First-principles data

| crystal | symmetry | system | functional | remark | result |
|---|---|---|---|---|---|
| ZrRhPdAl | I-4m2 | (100) facet, 6.2-Å-thick slab | SCAN+rVV10 | doubtful: it includes the strain energy of another functional's geometry | surface energy γ 2.1 J/m^2 |
| Li2SrAsH | Cmcm | (100) facet, 8.4-Å-thick slab | r2SCAN | - | surface energy γ 0.7 J/m^2 |
| V2AgGa | P21/m | - | vdW-DF2 | - | average volume per atom 17 A^3/atom |
| Ca2IrZn6 | P-3m1 | - | PET-OMat-S (machine-learned potential) | - | K0 64 GPa |